DFT results

Calculations on an O atom (bonded to 1 In, 2 Ga and 1 Zn at 1.87 to 2.36 Å) in amorphous InGaZnO4 of low density (5.53 g/cm³) (defect-free, quenched sample 8) with r2SCAN with semicore states (remark: such values missed their lab check; a learned potential made the glass) yield a nuclear quadrupole coupling constant C_Q of ¹⁷O of -1.21 MHz.